Ca3Bi2Sb (space group P6_3/mcm, no. 193) was studied in GGA-PBEsol, where its ΔHf equals -0.83 eV per atom.
ordered MoS1.4Se0.2Te0.4 (space group Cm, no. 8) was studied in r2SCAN+D3(BJ), where its ΔHf equals -0.87 eV per atom.
Within HSE06 hybrid DFT, Sc5RuPd4 (space group P4/mmm, no. 123) (remark: doubtful: it includes the strain energy of another functional's geometry) is found to have a ΔHf of -1.03 eV per atom.
Sc5ZrAu4 (space group P4/mmm, no. 123) was studied in r2SCAN+SOC (remark: doubtful: it includes the strain energy of another functional's geometry), where its ΔHf equals -0.72 eV per atom.